Calculated properties

An O atom (bonded to 2 Ga and 1 Zn; 2.74 Å from the defect) at interstitial H (charge -1; as a hydroxyl; nearest metals Ga at 2.5 Å, Ga at 2.5 Å, Ga at 2.5 Å, Zn at 2.6 Å and Ga at 3.2 Å) in a-GaZnO (Ga:Zn = 5:1) was studied in r²SCAN (remark: not checked against measurements; a learned potential made the glass; metals trap two of the electrons; without the cell's charged background, about 0.2 eV higher per unit of positive charge; with the core hole its sign may differ), where its initial-state O 1s binding-energy shift (relative to its element's mean in the defect-free film) equals -0.40 eV and its initial-state O 1s binding-energy shift (relative to the same atom without the defect) equals -0.04 eV.

An O atom (bonded to 2 Ga and 1 Zn; 2.98 Å from the defect) at interstitial H (charge -1; as H on metal; nearest metals Zn at 1.8 Å, In at 2.0 Å, Zn at 2.6 Å, Ga at 2.8 Å and Ga at 2.9 Å) in a-InGaZnO (In:Ga:Zn = 1:3:2) was studied in r²SCAN (remark: not checked against measurements; a learned potential made the glass; usually not the lowest form at this charge; without the cell's charged background, about 0.2 eV higher per unit of positive charge; with the core hole its sign may differ), where its initial-state O 1s binding-energy shift (relative to its element's mean in the defect-free film) equals -0.29 eV and its initial-state O 1s binding-energy shift (relative to the same atom without the defect) equals -0.22 eV.

Within r²SCAN, an O atom (bonded to 1 Ga and 2 Zn; 3.54 Å from the defect) at interstitial H (charge +1; as a hydroxyl; nearest metals Zn at 2.4 Å, Ga at 2.4 Å, Zn at 2.5 Å, Zn at 2.7 Å and Ga at 2.9 Å) in amorphous Ga-Zn oxide (Ga:Zn = 1:2) (remark: not checked against measurements; a learned potential made the glass; without the cell's charged background, about 0.2 eV higher per unit of positive charge; with the core hole its sign may differ) is found to have an initial-state O 1s binding-energy shift (relative to its element's mean in the defect-free film) of -0.25 eV and an initial-state O 1s binding-energy shift (relative to the same atom without the defect) of 0.17 eV.

An O atom (bonded to 3 Ga; 2.68 Å from the defect) at an O vacancy with one H 2.9 Å away (charge -1; as H on metal; the missing O was bonded to 2 In and 2 Ga; the metals nearest to the vacant site are Zn at 0.9 Å, In at 2.2 Å, In at 2.4 Å, Ga at 2.6 Å and Zn at 3.4 Å) in a-InGaZnO (In:Ga:Zn = 2:3:1) was studied in r²SCAN (remark: not checked against measurements; a learned potential made the glass; metals trap two of the electrons, and in HSE06 such forms are almost never as stable as charge +1; without the cell's charged background, about 0.2 eV higher per unit of positive charge; with the core hole its sign may differ), where its initial-state O 1s binding-energy shift (relative to its element's mean in the defect-free film) equals 0.10 eV and its initial-state O 1s binding-energy shift (relative to the same atom without the defect) equals -0.05 eV.

Within r²SCAN, an O atom (bonded to 3 Ga; 3.49 Å from the defect) at an O vacancy with one H 4.1 Å away (charge +1; as H on metal; the missing O was bonded to 3 Ga; the metals nearest to the vacant site are Ga at 2.2 Å, Ga at 2.6 Å, Ga at 2.9 Å, Ga at 3.1 Å and Ga at 3.1 Å) in a-InGaO (In:Ga = 1:5) (remark: not checked against measurements; a learned potential made the glass; without the cell's charged background, about 0.2 eV higher per unit of positive charge; with the core hole its sign may differ) is found to have an initial-state O 1s binding-energy shift (relative to its element's mean in the defect-free film) of 0.57 eV and an initial-state O 1s binding-energy shift (relative to the same atom without the defect) of -0.06 eV.

An O atom (bonded to 2 Ga and 1 Zn; 3.38 Å from the defect) at interstitial H (charge -1; as a hydroxyl; nearest metals Zn at 2.3 Å, Ga at 2.4 Å, Zn at 2.9 Å, Ga at 2.9 Å and Ga at 3.1 Å) in a-GaZnO (Ga:Zn = 2:1) was studied in r²SCAN (remark: not checked against measurements; a learned potential made the glass; metals trap two of the electrons; includes a lasting rearrangement of the glass; without the cell's charged background, about 0.2 eV higher per unit of positive charge; with the core hole its sign may differ), where its initial-state O 1s binding-energy shift (relative to its element's mean in the defect-free film) equals -0.81 eV and its initial-state O 1s binding-energy shift (relative to the same atom without the defect) equals -0.83 eV.

Within r²SCAN, an O atom (bonded to 4 Zn; 3.10 Å from the defect) at an O vacancy (charge +2; the missing O was bonded to 4 Zn; nearest metals Zn at 2.3 Å, Zn at 2.4 Å, Zn at 2.6 Å, Zn at 3.3 Å and Zn at 3.4 Å) in a-GaZnO (Ga:Zn = 1:5) (remark: not checked against measurements; a learned potential made the glass; without the cell's charged background, about 0.2 eV higher per unit of positive charge; with the core hole its sign may differ) is found to have an initial-state O 1s binding-energy shift (relative to its element's mean in the defect-free film) of 0.21 eV and an initial-state O 1s binding-energy shift (relative to the same atom without the defect) of 0.48 eV.

An O atom (bonded to 3 In; 2.85 Å from the defect) at interstitial H (charge -1; as a hydroxyl; nearest metals In at 2.5 Å, In at 2.6 Å, In at 2.8 Å, In at 3.0 Å and In at 3.3 Å) in a-InGaO (In:Ga = 3:1) was studied in r²SCAN (remark: not checked against measurements; a learned potential made the glass; it may ionize in a larger cell; metals trap two of the electrons, and in HSE06 such forms are almost never as stable as charge +1; without the cell's charged background, about 0.2 eV higher per unit of positive charge; with the core hole its sign may differ), where its initial-state O 1s binding-energy shift (relative to its element's mean in the defect-free film) equals -0.26 eV and its initial-state O 1s binding-energy shift (relative to the same atom without the defect) equals 0.02 eV.

An O atom (bonded to 3 In; 2.49 Å from the defect) at an O vacancy (charge +2; the missing O was bonded to 4 In; nearest metals In at 2.3 Å, In at 2.5 Å, In at 2.6 Å, Zn at 3.2 Å and In at 3.4 Å) in a-InGaZnO (In:Ga:Zn = 4:2:3) was studied in r²SCAN (remark: not checked against measurements; a learned potential made the glass; without the cell's charged background, about 0.2 eV higher per unit of positive charge; with the core hole its sign may differ), where its initial-state O 1s binding-energy shift (relative to its element's mean in the defect-free film) equals -0.14 eV and its initial-state O 1s binding-energy shift (relative to the same atom without the defect) equals 0.34 eV.

Within r²SCAN, an O atom (bonded to 3 Ga; 2.59 Å from the defect) at interstitial H (charge +1; as a hydroxyl; nearest metals Ga at 2.4 Å, Ga at 2.5 Å, Ga at 2.5 Å, Ga at 2.6 Å and Ga at 3.0 Å) in amorphous Ga$_{2}$O$_{3}$ (remark: not checked against measurements; a learned potential made the glass; without the cell's charged background, about 0.2 eV higher per unit of positive charge; with the core hole its sign may differ) is found to have an initial-state O 1s binding-energy shift (relative to its element's mean in the defect-free film) of 0.14 eV and an initial-state O 1s binding-energy shift (relative to the same atom without the defect) of 0.01 eV.

Within r²SCAN, an O atom (bonded to 1 Ga and 2 Zn; 3.41 Å from the defect) at an O vacancy holding two H (charge +2; as one H on metal and a hydroxyl; the missing O was bonded to 2 Ga and 1 Zn; nearest metals Ga at 1.8 Å, Zn at 2.2 Å, Ga at 2.9 Å, Zn at 3.1 Å and Ga at 3.2 Å) in amorphous Ga-Zn oxide (Ga:Zn = 1:1) (remark: not checked against measurements; a learned potential made the glass; without the cell's charged background, about 0.2 eV higher per unit of positive charge; with the core hole its sign may differ) is found to have an initial-state O 1s binding-energy shift (relative to its element's mean in the defect-free film) of -0.64 eV and an initial-state O 1s binding-energy shift (relative to the same atom without the defect) of 0.10 eV.

An O atom (bonded to 2 In, 1 Ga and 1 Zn; 3.52 Å from the defect) at interstitial H (charge +1; as a hydroxyl; nearest metals In at 2.5 Å, Zn at 2.5 Å, Zn at 2.8 Å, In at 2.9 Å and In at 3.0 Å) in a-InGaZnO (In:Ga:Zn = 3:2:1) was studied in r²SCAN (remark: not checked against measurements; a learned potential made the glass; without the cell's charged background, about 0.2 eV higher per unit of positive charge; with the core hole its sign may differ), where its initial-state O 1s binding-energy shift (relative to its element's mean in the defect-free film) equals 0.37 eV and its initial-state O 1s binding-energy shift (relative to the same atom without the defect) equals -0.01 eV.